First-principles data

[GGA-PBEsol] WCuBa2O6 in I4/mmm, No. 139: enthalpy of formation = -2.4 eV per atom
[DFT-LDA] Zn3Fe2Ce in P6/mmm, No. 191: enthalpy of formation = -0.1 eV per atom
[SevenNet-l3i5 (machine-learned potential)] Sc2SiSe in R-3m: enthalpy of formation = -1.2 eV per atom
[BEEF-vdW] TaSnTiSe6 in P3m1, No. 156: enthalpy of formation = -0.7 eV per atom
[DFT-LDA] Au4KRbCs6P4 in Cm, No. 8 (remark: doubtful: it includes the strain energy of another functional's geometry): enthalpy of formation = -0.5 eV per atom
[GGA-PBEsol] HgNiPt4 in P4/mmm, No. 123: enthalpy of formation = 0.0 eV per atom
[GGA-PBEsol] Bi2La in Pnma, No. 62: enthalpy of formation = -0.8 eV per atom
[GGA-PBEsol] HgLa3O in Pm-3m, No. 221: enthalpy of formation = -1.4 eV per atom
[r²SCAN] Al3AgPtCo in I4/mmm, No. 139: enthalpy of formation = -0.5 eV per atom
[PET-MAD-S 1.6+D3(BJ) (machine-learned potential)] Bi4SSeTe4 in Cm, No. 8: enthalpy of formation = -0.3 eV per atom
[MS-PBEl] InB6N4P3 in Imm2, No. 44 (remark: doubtful: it includes the strain energy of another functional's geometry): enthalpy of formation = -0.2 eV per atom
[r²SCAN] RuU2C2 in I4/mmm, No. 139 (remark: doubtful): enthalpy of formation = -0.4 eV per atom